We ran harmonic transition-state theory on rev-vdW-DF2 on the RhSi(011) surface reaction cyclo[CH(SiCl3)CHCHCHCH]* → cyclo[CH(SiCl2)CHCHCHCH]* + Cl* (MnP-type phase, silicon termination, unit cell with b < a < c) (remark: this method missed its lab check on barriers) and found that its log₁₀ of the forward rate constant kf (s⁻¹) at 200 °C is -0.1, its log₁₀ of the forward rate constant kf (s⁻¹) at 300 °C is 2.3, its log₁₀ of the forward rate constant kf (s⁻¹) at 400 °C is 4.0, its log10 of the backward rate constant in site⁻¹ s⁻¹ at 300 °C and unit coverages is -11.9 and its log10 of the reaction probability per incident gas molecule at 300 °C is -2.3.
When the gas-phase DEA channel Rh(PF3)4 + e⁻ → Rh(PF3)3 + PF3⁻ is calculated with ωB97M-V//ωB97X-D3(BJ) (remark: not checked against measurements), the thermochemical onset at 0 K is 1.58 eV.
We ran r2SCAN on Mn on Ga's site next to a vacancy of Ga in wurtzite GaN (space group P63mc) (net spin 1 μB at charge +2 and 2 μB at charge +1) (remark: the spin is unsure; may be a broken-symmetry spin state; such energies were too low in their lab check) and found that its vertical luminescence energy for conduction-band electron capture, initial defect charge +2 is 1.92 eV and its vertical hole photoionization energy of the defect in charge state +2 is 0.44 eV.
We ran scalar-relativistic MP2 on an isolated pair of neutral B and In atoms (lowest electronic state found, head-on collision, by centre-of-mass energy) (remark: not checked against measurements) and found that its minimum approach distance at an energy of 1000 eV is 0.3953 Å and its minimum approach distance at an energy of 3000 eV is 0.251 Å.